First-principles data

- amorphous Na2Si2O5, reaction Na-O + H2 → Na-H + H-O of one molecule with one Na-O bond, at one 2.41 Å bond picked for a low transition state, with the attacked Na bonded to 4 O, and the leaving O to 1 Si and 4 Na at angles of 76°, 89°, 112° and 137° to the bond, with the molecule beside it, before it reacts: r2SCAN+rVV10 (remark: a learned potential made the glass) partial charge of the attacked sodium from Bader analysis 0.88 e, Bader effective charge of the departing O atom -1.63 e, Bader charge of the molecule-derived attacking H 0.00 e, net Bader charge on the transferring H -0.03 e